DFT results

[r2SCAN, calibrated] ZrSnF6 [P2/c], element: Sn: ¹¹⁹Sn isomer shift = 4.11 mm/s
[r2SCAN, calibrated] Ag20Au15Sn [Pmm2], element: Sn: ¹¹⁹Sn isomer shift = 2.10 mm/s